Simulation summary

Compound & System & Functional & Remark & Zero-point energy change on adsorption [eV] & Net Bader charge on the adsorbate [e] & Work function change on adsorption (one adsorbate per 1.0 nm²) [eV] & Highest harmonic wavenumber of the adsorbate [cm-1] \\
\hline
Al(Me-amd)I2 on the Al-terminated NiAl(100) slab & Me-amd: N,N'-dimethylacetamidinate & rev-vdW-DF2 & a bond is so stretched that an adsorbate may be little more than its pieces & -0.01 & -2.87 & -0.45 & 3005 \\